{"formula": "orthorhombic FeO4Ta", "sg": "#22", "case": "-0.8% uniaxial strain parallel to [100]", "xc": "DFT (PBEsol)", "magnetic moment [μB/atom]": 0.00}
{"formula": "hexagonal AsNi", "sg": "#194", "case": "lattice parameters set to MnAs values", "xc": "DFT (r2SCAN)", "magnetic moment [μB/atom]": 0.00}
{"formula": "orthorhombic Al2LaO6Ti", "sg": "#44", "case": "lattice parameters set to LaYAl2O6 values", "xc": "DFT (r2SCAN)", "magnetic moment [μB/atom]": 0.10}
{"formula": "tetragonal O8Ti3V", "sg": "#115", "xc": "LAK", "magnetic moment [μB/atom]": 0.08}
{"formula": "orthorhombic CoMn2Ni", "sg": "#47", "case": "-2% isotropic strain within the (001) plane", "xc": "DFT (PBEsol)", "magnetic moment [μB/atom]": 0.00}
{"formula": "hexagonal Co6In3Li2Pd2", "sg": "#194", "xc": "DFT (PBE)", "magnetic moment [μB/atom]": 0.00}
{"formula": "MgFeTe2", "sg": "P-4m2", "xc": "DFT (r2SCAN)", "remark": "not the ground state", "magnetic moment [μB/atom]": 1.00}
{"formula": "rhombohedral Cl3CsMn", "sg": "#160", "xc": "DFT (PBEsol)", "magnetic moment [μB/atom]": 0.33}
{"formula": "Sc2Fe17C3", "sg": "R-3m", "case": "+2.4% uniaxial strain along [0001], other dimensions held", "xc": "DFT (PBEsol)", "magnetic moment [μB/atom]": 1.38}
{"formula": "monoclinic As3CoKO9", "sg": "#9", "xc": "DFT (r2SCAN)", "magnetic moment [μB/atom]": 0.21}
{"formula": "orthorhombic CoNiSi2", "sg": "#25", "case": "under +3% shear between [001] and [010]", "xc": "DFT-LDA", "magnetic moment [μB/atom]": 0.00}
{"formula": "rhombohedral Ba3O6PtV", "sg": "#167", "xc": "DFT (r2SCAN)", "magnetic moment [μB/atom]": 0.00}
{"formula": "tetragonal O6Pb2RuZr", "sg": "#87", "xc": "PW91", "magnetic moment [μB/atom]": 0.20}
{"formula": "orthorhombic CsLiO3V", "sg": "#63", "xc": "PBE+U", "magnetic moment [μB/atom]": 0.17}
{"formula": "FeCoPd", "sg": "P3m1", "xc": "DFT (PBE)", "magnetic moment [μB/atom]": 1.61}
{"formula": "trigonal Br6Cs2HfTi", "sg": "#164", "xc": "RPBE", "magnetic moment [μB/atom]": 0.20}